Simulation summary

We ran revPBE+D3 on triclinic CuO₄W and found that its heat of formation is -1.4 eV per atom. In experiments on CuO4W (P-1), the formation enthalpy is -1105 kJ/mol (298 K).

When fluorite-type AuGa₂ is calculated with r2SCAN+rVV10, corrected for spin-orbit coupling, the heat of formation is -0.2 eV per atom.

We ran r2SCAN0 on covellite CuS and found that its heat of formation is -0.3 eV per atom. In experiments on CuS (P63/mmc), the formation enthalpy is -53.1 kJ/mol (covellite, 298.15 K).

We ran DFT-PBE on Heusler InPd₂Zr and found that its heat of formation is -0.7 eV per atom.

When Ba₂O₈V₂Zn in P2₁/c is calculated with HSEsol, the heat of formation is -2.7 eV per atom.

We ran BEEF-vdW, with its ensemble's spread on rock-salt HRb in Fm3̄m and found that its heat of formation is -0.2 eV per atom. In experiments on it, the formation enthalpy is -12 kcal/mol (rock-salt, 298 K).

When Bi2Fe4O9 in Pbam is calculated with HSE06+D3 (remark: D3 may have made this false), the heat of formation is -1.6 eV per atom.

When Rb2AgVS4 in Fddd is calculated with DFT-PBE, the heat of formation is -1.0 eV per atom.

We ran hybrid DFT (HSE06) on B2 PdAl in Pm-3m and found that its heat of formation is -1.0 eV per atom. Experiment gives PdAl (phase not stated) a formation enthalpy of -180 kJ/mol.

When H₂Pr in Fm3̄m is calculated with vdW-DF3-opt2, the heat of formation is -0.7 eV per atom. When it is measured, the formation enthalpy is -49.8 kcal/mol (from dissociation pressures).

When melilite-type CdGe₂OS₆Sr₂ is calculated with vdW-DF-cx, the heat of formation is -1.3 eV per atom.

We ran revPBE on Ca₃Cr₂O₁₂Si₃ in Ia3̄d and found that its heat of formation is -2.6 eV per atom. Experimentally, Ca3Cr2O12Si3 (Ia-3d) has a formation enthalpy of -6034.6 kJ/mol (uvarovite, 298 K).

We ran B3LYP on BH₄Li in Pnma and found that its heat of formation is -0.4 eV per atom. Experiment gives it a formation enthalpy of -190.8 kJ/mol (298 K).

We ran r2SCAN+D3 on IrSn2 in Fm-3m and found that its heat of formation is -0.3 eV per atom.

When spinel Na₂O₄W is calculated with PET-OMATPES (a learned potential that was trained on r2SCAN), at its own relaxed structure and not DFT's, the heat of formation is -2.3 eV per atom. In the lab, it shows a formation enthalpy of -1543.9 kJ/mol, or -2.2859 eV/atom.

When Fe3P in I-4 is calculated with revPBE+D3, the heat of formation is -0.5 eV per atom. Measurements on it find a formation enthalpy of -163 kJ/mol (298 K).